DFT results

rhombohedral Sb2Te3 in R-3m, Bi on Sb's site, with the pure elements as reservoirs
functional: rev-vdW-DF2 with HSE06 band edges
remark: an unsure finite-size correction; not checked against measurements
defect formation energy with E_F halfway between the VBM and CBM: -0.24 eV
stable charge state q at midgap E_F: 0.00 e

GaF3(01-12) (6-fold coordinated site), reaction Ga* + F* + HCOOH(g) → Ga(HCOO)* + HF(g) at a top Ga atom (originally bonded to 6 F), surface unit cell of 2.01 nm²
functional: rev-vdW-DF2//r²SCAN+rVV10
remark: not checked against measurements; a state may be metastable
ΔE of ligand uptake: -0.96 eV